First-principles data

We ran DFT-PBEsol on the band of the O-H stretch of OH bonded to Hf and Si (one mode per cell) at the reacting site before the step Hf-O-H* + Ti(OMe)4 → Hf-O-Ti(OMe)3* + MeOH (earlier: HfCl4 binds at O-H and loses Cl as HCl, then H2O replaces the grafted group's Cl with OH, releasing HCl (three times)) on (101) surface of α-cristobalite SiO2 with 4.9 Q³ silanols/nm² (in-plane cell area of 1.6 nm²) (remark: not checked against measurements; rough, from few k-points) and found that its IIR per cell (in-plane, x + y) is 170 km/mol.